First-principles data

diamond cubic Si (Fd-3m), B on Si's site next to In on Si's site
functional: DFT (r2SCAN)
lowest total energy found for defects 3.85 Å apart minus that of the nearest pair in the -2 charge state: 0.04 eV
lowest total energy found for defects 4.52 Å apart minus that of the nearest pair in the -2 charge state: 0.07 eV
lowest total energy found for defects 5.45 Å apart minus that of the nearest pair in the -2 charge state: 0.01 eV

monoclinic ZrO<sub>2</sub>, (Ga<sub>Zr</sub> + Ca<sub>Zr</sub>) complex
functional: DFT (r2SCAN)
lowest total energy found for defects 4.56 Å apart minus that of the nearest pair in the -3 charge state: 0.16 eV